Formula & Symmetry & System & Method & Remark & Result \\
\hline
monoclinic Sc$_{2}$InAlN$_{4}$ & Pm & ε = +2% along [010], all other strain components zero & PBEsol & without LO-TO splitting & highest zone-center phonon frequency 647 cm-1 \\
cubic Ti$_{3}$Sn & Pm$\bar{3}$n & - & PET-OMat-S (machine-learned potential) & - & lowest optical phonon at the zone centre (negative if imaginary) 78.99 cm⁻¹ \\
cubic HfCo$_{3}$ & Pm$\bar{3}$m & - & r2SCAN & - & density 11.61 g/cm³; mean distance to the nearest neighbour 2.619 Å; lattice constant a 3.705 Å; mean distance from the Co site to its 12 nearest neighbours 2.619 Å \\
SrMgO2 & P3121 & - & rigid-ion Morse (force field) & - & volume 16 Å³/atom \\